{"compound": "bixbyite In2O3", "space_group": "Ia-3, cubic", "system": "F in an interstitial position, charge 0, spin 1/2, about C1 symmetry, nucleus: In with 6 O at 2.16 to 2.26 Å and 1 F at 2.17 Å, 2.17 Å from the atom with the most spin", "method": "HSE", "indium-115 quadrupole coupling constant eQV_zz/h [MHz]": -105, "ηQ": 0.56, "local spin population from Voronoi analysis [electrons]": -0.004, "s-orbital spin population in the atom's PAW sphere [electrons]": -0.003, "spin-up minus spin-down p occupation in the atom's PAW sphere [electrons]": -0.004}
{"compound": "InGaZnO4 (amorphous, low density, 5.53 g/cm³)", "system": "O atom (bonded to 4 In; 3.03 Å from the defect) at an O vacancy (charge 0; the missing O was bonded to 2 In and 1 Ga; nearest metals Ga at 1.8 Å, In at 1.8 Å, In at 2.7 Å, Ga at 2.9 Å and Zn at 3.3 Å)", "method": "r²SCAN", "remark": "not checked against measurements; a learned potential made the glass; with the core hole its sign may differ", "initial-state O 1s core-level binding energy shift relative to the O average in the defect-free film [eV]": -0.10, "initial-state chemical shift of the O 1s XPS binding energy from the same atom's defect-free value [eV]": 0.12}
{"compound": "gas-phase dissociative ionization e⁻ + PhNHMe → C7H8N (SMILES C[N]c1ccccc1) + H⁺ + 2 e⁻", "system": "parent molecule: N-methylaniline", "method": "CCSD(T)//ωB97X-D3(BJ)", "thermochemical onset at 0 K [eV]": 17.37}
{"compound": "TiO2 in the rutile structure with Y on 2 of the Ti sites and 1 O site left vacant in 8 formula units", "system": "lowest arrangement found, (001) film at 0% biaxial strain, space group Imm2", "method": "GGA-PBEsol", "remark": "not checked against measurements", "strain energy with respect to the stress-free structure [meV per formula unit]": 0.0, "average in-plane normal stress (positive in tension) [GPa]": 0.0}
{"compound": "clean molybdenum (110) surface", "system": "reaction C2H5S* → C2H4 + SH* at a full inhibitor layer of diethyl sulfide (bound by Et2S → C2H5S* + C2H5*; 2.6 per nm²), 1.54 nm² cell", "method": "optB88-vdW//r²SCAN+rVV10", "remark": "r2SCAN+rVV10 missed its lab check on layers' densities and losses; a higher saddle may lie on the way; the reference surface relaxed to a lower form; the saddle may be that of another motion", "activation energy barrier [eV]": 1.35}
{"compound": "Co(CO)3(NO)/hydroxylated anatase TiO2(001), terminal OH density 4.7 nm⁻²", "system": "coverage 0.78 per nm², intact", "method": "r²SCAN+rVV10", "remark": "the real surface's reconstruction is left out", "adsorption-induced deformation energy of the surface [eV]": 0.01, "adsorbate deformation energy [eV]": 0.01, "interaction energy between the distorted adsorbate and distorted surface [eV]": -0.61, "nonlocal dispersion contribution to the adsorption energy [eV]": -0.35}
{"compound": "perovskite modification of KTaO3", "system": "(001) film at 0% biaxial strain, space group Pm-3m, pseudocubic axes a ≤ b", "method": "GGA-PBEsol", "remark": "not checked against measurements", "cell length a [Å]": 3.987, "lattice parameter b [Å]": 3.987, "cell parameter along the c axis [Å]": 3.987, "cell volume divided by the number of formula units [Å3]": 63.36, "mean bridging-anion bond angle between neighbouring octahedra [deg]": 180.0}
{"compound": "CNH2* on Cu(111)", "method": "rev-vdW-DF2", "remark": "this method missed its lab check", "formation energy taking CH4(g), NH3(g) and H2(g) as reference states [eV]": 2.37}
{"compound": "amorphous In-Zn mixed oxide with a molar In-to-Zn ratio of 2:1", "system": "H atom (neighbours Zn at 1.75 Å (which has 4 O), In at 2.12 Å (5 O); nearest O at 2.40 and 2.56 Å) with the most spin in its sphere at interstitial H (charge 0; as H on metal; nearest metals Zn at 1.7 Å, In at 2.1 Å, Zn at 3.0 Å, Zn at 3.3 Å and In at 3.4 Å)", "method": "LAK on r²SCAN geometries", "remark": "a learned potential made the glass; the structure isn't a minimum in HSE06; this form is never the stable one in HSE06", "isotropic hyperfine constant A_iso of ¹H [MHz]": 745, "¹H hyperfine coupling tensor principal component (smallest in magnitude) [MHz]": 742, "intermediate-magnitude principal value of the ¹H hyperfine tensor [MHz]": 743, "principal hyperfine parameter Aii of ¹H (largest in magnitude) [MHz]": 749}
{"compound": "Ga dangling bond (back-bonds to two As and one O) near Al2O3 on In0.5Ga0.5As(001) with a cation-terminated surface", "system": "0.5 Å into the In0.5Ga0.5As from interface 2, the lower cation-terminated (001) face of In0.5Ga0.5As against Al2O3, total charge +1, reaction: Ga-H → bare Ga + H in a nearby bond", "method": "HSE06 + transition-state theory with a kT/h prefactor", "remark": "one path at one site in one model; the bonds that change differ from those named; an end point may not be fully relaxed; the products have a lower arrangement; not checked against measurements", "log10 k_−1 (k_−1 in s⁻¹, reverse step, ZPE-corrected) at 125 °C": 10.1, "log10 k_−1 (k_−1 in s⁻¹, reverse step, ZPE-corrected) at 400 °C": 11.5}
{"compound": "LiNbO3", "space_group": "R3c, rhombohedral", "system": "LiNbO3-type structure, in tension along [0001], other stresses relaxed", "method": "GGA-PBEsol", "remark": "the same calculation in r2SCAN missed its lab check; in r2SCAN an instability sets in before the peak", "ideal tensile strength (first maximum of the true stress) [GPa]": 25.8}
{"compound": "ferroelectric orthorhombic ZrO2", "system": "Ta replacing Zr", "method": "G0W0@r²SCAN + r²SCAN relaxation energies", "remark": "spin-orbit coupling matters here, and is left out; less sure for a partly filled d or f shell; the host's gap may be too narrow; not converged with the cell's size; not checked against measurements", "E(+/0) - E_VBM [eV]": 4.84}
{"compound": "TiI2* → TiI* + I* on Si-terminated TiSi(210) (b < c < a)", "method": "harmonic transition-state theory on RPBE//rev-vdW-DF2", "200 °C forward rate constant, log10(k/s⁻¹)": -0.4, "300 °C forward rate constant, log10(k/s⁻¹)": 1.9, "400 °C forward rate constant, log10(k/s⁻¹)": 3.6, "log10 of the site-normalized backward rate constant in s⁻¹ at unit coverages, 300 °C": 10.2}
{"compound": "α-quartz SiO2", "space_group": "P3_221, trigonal", "system": "Pt replacing Si, charge +1, spin 1/2, about C2 symmetry, nucleus: Si with 4 O at 1.59 to 1.68 Å, 3.15 Å from the atom with the most spin, mean of 2 alike", "method": "DD-PBE0 on HSE06 geometries", "remark": "the ground state is unsure; the isotropic part lacks core polarization", "²⁹Si a_iso [MHz]": 11.2, "²⁹Si anisotropic hyperfine parameter b (with A∥ = a + 2b) [MHz]": -0.26}
{"compound": "oxidation of the Ge–Si bond in the SiGe cluster model Ge(SiH3)(OH)2-SiH3 by H2O2 in aqueous solution", "system": "1 further explicit water, etchant at 1 mol/L, multistep oxidation", "method": "LC-ωPBE-D3(BJ)/SMD//B3LYP-D4", "remark": "this method missed its lab check; the change with temperature is unreliable; ωB97M-V's barriers for Ge and SiGe are far above those from measured etch rates", "log10(k_Eyring/s⁻¹) per bond at 80 °C with 1 mol/L etchant": -6.4}
{"compound": "the reaction Zn(C2H5)* + RuF5* → Zn(C2H5)F* + RuF4* on Ru(0001)", "method": "harmonic transition-state theory on optB88-vdW//rev-vdW-DF2", "remark": "the same calculation in rev-vdW-DF2 missed its lab check on barriers; further bonds break past the saddle", "base-10 logarithm of the per-site forward rate constant in s⁻¹ at 200 °C and unit coverages": 12.4, "base-10 logarithm of the per-site forward rate constant in s⁻¹ at 300 °C and unit coverages": 12.4, "base-10 logarithm of the per-site forward rate constant in s⁻¹ at 400 °C and unit coverages": 12.4, "log10 of the site-normalized backward rate constant in s⁻¹ at unit coverages, 300 °C": 8.4}
{"compound": "amorphous mixed oxide of indium, gallium and zinc in the atomic proportions 2:3:1", "system": "13 O atoms (those within 4 Å of the defect) at an O vacancy holding one H (charge +1; as H on metal; the missing O was bonded to 1 In and 2 Ga; nearest metals Ga at 1.8 Å, In at 2.2 Å, Ga at 2.9 Å, Ga at 3.4 Å and Ga at 3.6 Å)", "method": "r²SCAN", "remark": "not checked against measurements; a learned potential made the glass; includes a lasting rearrangement of the glass; without the cell's charged background, about 0.2 eV higher per unit of positive charge", "mean initial-state chemical shift in O 1s binding energy with respect to the same sites in the defect-free host [eV]": -0.11}
{"compound": "O vacancy in a sandwich of monoclinic HfO2(010) between Mo(110) electrodes", "system": "4.0 Å from the electrode's outer plane at interface 1, in the monoclinic HfO2, at a site bonded to 4 Hf, 9.4×10¹³ per cm²", "method": "r²SCAN", "remark": "one site in one model; not checked against measurements", "formation energy at the Fermi energy of the electrode, using the O2 molecule as the chemical potential reference [eV]": 6.63, "oxygen scavenging energy of this site, with the O ending as an interstitial in the electrode interior (negative = favorable) [eV]": 5.85, "E(O moved to nearer interface) − E(O at this site) [eV]": 1.94}
{"compound": "single K atom on freestanding 1H-MoSe2 monolayer with two adjacent Se column vacancies (four Se atoms missing)", "system": "at the transition state for passing through", "method": "r²SCAN+rVV10", "distortion energy of the sheet [eV]": 0.90}
{"compound": "F atom loss from gaseous ZnF2 to form ZnF", "method": "CCSD(T)//ωB97X-D3(BJ)", "remark": "not checked against measurements", "bond dissociation energy D_0 [eV]": 5.25}
{"compound": "amorphous Ga-Zn mixed oxide with a molar Ga-to-Zn ratio of 1:1", "system": "O atom (neighbours Ga at 1.83 Å (which has 3 O), Ga at 1.84 Å (4 O), Zn at 2.00 Å (4 O); 3.09 Å from the defect) at an O vacancy (charge +1; the missing O was bonded to 2 Ga and 1 Zn; nearest metals Ga at 1.8 Å, Ga at 1.9 Å, Zn at 2.6 Å, Ga at 3.5 Å and Ga at 3.8 Å)", "method": "HSE06 on r²SCAN geometries", "remark": "not checked against measurements; a learned potential made the glass; this form is never the stable one in HSE06", "¹⁷O isotropic hyperfine coupling constant [MHz]": -26.9, "¹⁷O hyperfine coupling Axx (smallest-magnitude principal value) [MHz]": -18.4, "principal value of A(¹⁷O) with the second-largest magnitude [MHz]": -18.8, "¹⁷O hyperfine tensor eigenvalue of greatest magnitude [MHz]": -43.3}
{"compound": "Sr-doped monoclinic ZrO2 (P21/c) with Sr on 3.12% of cation sites and charge-compensating vacancies on 1.56% of O sites", "system": "clamped to the polar phase's (111) plane at +3% biaxial strain, in its own lowest orientation, one quasi-random Zr31SrO63 cell", "method": "r²SCAN+rVV10", "remark": "not checked against measurements", "εr^S (static, mean)": 21.4, "static κ normal to the film at fixed strain, with the long axis about 55° and the 2-fold axis about 55° off the film normal and the normal in the obtuse angle": 21.9, "mean optical dielectric constant": 4.94, "lowest principal static κ at fixed strain": 17.8, "median principal value of the static relative permittivity tensor, constant strain": 22.5, "highest principal static k value at fixed strain": 23.8}
{"compound": "GaN", "system": "P replacing N, charge +1, spin 1/2, about C1 symmetry, nucleus: Ga with 3 N at 1.90 to 1.92 Å and 1 P at 2.29 Å, 2.29 Å from the atom with the most spin", "method": "DD-PBE0 on HSE06 geometries", "remark": "the isotropic part lacks core polarization", "gallium-69 contact hyperfine constant [MHz]": -111, "Ga-69 dipolar hyperfine constant A_dip (A∥ = A_iso + 2A_dip) [MHz]": 26.3}
{"compound": "monoclinic (P21/c) ZrO2 with Gd on 6.25% of the cation sites, Si on 3.12% of the cation sites and compensating vacancies on 1.56% of the O sites", "system": "stress-free, one quasi-random Zr29Gd2SiO63 cell", "method": "GGA-PBEsol", "remark": "not checked against measurements", "pseudocubic short-axis length [Å]": 5.156, "bpc (apc ≤ bpc ≤ cpc) [Å]": 5.203, "maximum pseudocubic lattice parameter [Å]": 5.340}
{"compound": "bare W(110)", "system": "butanethiol adsorbed, 1.13 nm² cell", "method": "r²SCAN+rVV10", "nearest-neighbor distance from the molecule's S to surface W [Å]": 2.42, "net Bader charge on the adsorbed molecule [e]": -0.22}
{"compound": "Cl at the Cu site of the metastable Σ5 (310)[001] symmetric tilt boundary in θ-phase CuAl2", "system": "one solute atom per 0.91 nm²", "method": "r²SCAN", "remark": "not checked against measurements; a lower structure may exist; the solute relaxes over 1 Å off that site", "energy change on moving the solute from a substitutional site in bulk CuAl2 to the most stable segregation site [eV]": -1.83}
{"compound": "InAs", "space_group": "F-43m, cubic", "system": "(111) coherent twin boundary, a rotation twin, under 3% compressive strain along the plane's normal, counting the work against that constant stress", "method": "HSE06 on r²SCAN geometries", "potential energy offset for electrons across the fault, cation-face side minus anion-face side [eV]": 0.019}
{"compound": "gas-phase dissociative electron attachment e⁻ + MoCl(PMe3)2 → Mo(PMe3)2⁻ + Cl", "method": "PBE0-D3(BJ)//ωB97X-D3(BJ)", "remark": "not checked against measurements; a ground state's spin is unsure", "thermochemical onset at 0 K [eV]": 5.03}
{"compound": "tetragonal (P42/nmc) Hf0.5Zr0.5O2 with Ca on 6.25% of the cation sites and W on 6.25% of the cation sites", "system": "stress-free, one quasi-random Hf14Zr14Ca2W2O64 cell", "method": "r²SCAN+rVV10", "remark": "not checked against measurements; the tetragonal cell is distorted, and is tetragonal only on average", "calculated band gap Eg (counting any defect levels) [eV]": 3.23}
{"compound": "(21-31) twin boundary in TaN of WC structure type", "method": "RPBE", "remark": "not checked against measurements", "W_sep (work of separation) [J m-2]": 3.10}
{"compound": "interstitial hydrogen near the interface between amorphous SiO2 and the underlying amorphous InGaZnO4", "system": "0.9 Å into the amorphous InGaZnO4 from interface 1, bonded to 1 O at charge +1, bonded to 2 Ga at charge -1", "method": "r²SCAN", "remark": "one site in one model; the same calculation in HSE06 missed its lab check", "effective correlation energy U (negative for negative-U behavior), charge state 0 [eV]": -3.80}
{"compound": "interstitially incorporated H close to where the SiO2 film meets the Si(001) substrate in model 2", "system": "0.1 Å into the Si from interface 2, bonded to 2 Si at charge +1, bonded to 1 Si at charge -1", "method": "HISS", "remark": "one site in one model; shallow levels aren't counted", "thermodynamically stable charge state with the Fermi level at the Si valence band maximum [e]": 1, "stable charge state at the Si CBM [e]": 0.00}